Simulation summary

We ran r²SCAN on Ba3Au2In4 in C2/m and found that its width of the hyperbolic frequency range is 0.00 eV and its mean imaginary dielectric constant ε₂ due to interband transitions at wavelengths of 800 to 2500 nm is 26.
When YAuTe2 in Amm2 is calculated with r2SCAN+rVV10, the width of the hyperbolic frequency range is 1.03 eV and the mean imaginary dielectric constant ε₂ due to interband transitions at wavelengths of 800 to 2500 nm is 5.1.
We ran r²SCAN on LaYMg14 in P-6m2 and found that its width of the hyperbolic frequency range is 0.00 eV and its mean imaginary dielectric constant ε₂ due to interband transitions at wavelengths of 800 to 2500 nm is 61.
When Ti6FePd in C2/m is calculated with r²SCAN, the width of the hyperbolic frequency range is 0.00 eV and the mean imaginary dielectric constant ε₂ due to interband transitions at wavelengths of 800 to 2500 nm is 45.